Computed values

crystal; space group; case; method; remark; result; measured
Ca2La2In2N; I4/mmm; -; HSE; -; computed bandgap 0.00 eV; -
SrPd4Si2; Cmmm; -; r²SCAN; -; "shear modulus of elasticity 40 GPa; Young modulus 106 GPa"; -
La4MgMo2O12; P-1; -; Boltzmann equation in the hybrid HSE06; -; "off-diagonal fraction κ_OD/κ_L at room temperature from phonon Boltzmann transport at the HSE06 level 21.43 %; mean phonon Γ/ω (HSE06, 300 K) 4.5 %"; -
Ag2MgGeTe4; I-4; temperature: 300; Boltzmann equation in r2SCAN+rVV10; -; "isotropic average of the lattice thermal conductivity tensor at room temperature (Boltzmann transport, r2SCAN meta-GGA) 0.89 W m-1 K-1; κ_lat along the lowest-conductivity axis (T = 300 K, BTE, r²SCAN) 0.81 W m-1 K-1; max-to-min anisotropy ratio of the phonon thermal conductivity at room temperature from r²SCAN BTE calculations 1.13; r2SCAN Boltzmann-equation mean phonon linewidth relative to frequency at room temperature 4.27 %; proportion of κ_L due to wave-like phonon tunnelling at room temperature (Boltzmann equation, r2SCAN) 9.61 %"; -
BiScO3; R3c; -; HSE; -; total magnetic moment per atom 0.00 μ_B/atom; -
Cd(OH)Cl; P63mc; -; r2SCAN+D4; -; static ε_r 7.8; -
iridarsenite (IrAs2); -; -; r²SCAN; -; κ_L along the highest-κ direction at room temperature (r2SCAN, BTE) 31.22 W m-1 K-1; -
Sc3Ti2Si3; P63/mcm; -; r²SCAN; the magnetic order is undecided; total magnetic moment per atom 0.26 μ_B/atom; -
Sc5GeS4; I4/m; -; r²SCAN; -; volume per atom 18.4 Å³/atom; -
Pr2Ti2O7; Fd-3m; -; r²SCAN; 4f moments left out; total magnetic moment per atom 0.00 μ_B/atom; -
Pr2Rh2Cu; Cmce; -; r²SCAN; -; "density 8.77 g/cm3; energy relative to competing phases -14 meV/atom; total DOS at the Fermi energy 0.60 per eV per atom"; -
AuCd3; Pm-3m; -; r²SCAN; -; "density 11.24 g/cm3; energy relative to competing phases 62 meV/atom; crystal binding energy relative to isolated atoms 1.76 eV/atom; total DOS at the Fermi energy 0.29 per eV per atom"; AuCd3 (Cu3P type, P63cm): density 10.88 g/cm³ (X-ray density, X-ray diffraction)
NiVF6; R-3; -; r²SCAN; -; "density 3.91 g/cm3; energy relative to competing phases -23 meV/atom; crystal binding energy relative to isolated atoms 4.64 eV/atom"; -
CsMg4Sb2P; P4/mmm; -; r2SCAN+rVV10; -; incompressibility 29 GPa; -
La2Ni2Ag; Cmmm; -; r2SCAN with the coupling to phonons; -; r2SCAN electronic specific heat coefficient γ, including any spin-orbit correction 14.67 mJ/(mol K²); -
NdMg4Ga2; P42/mnm; -; r²SCAN; -; incompressibility 53 GPa; -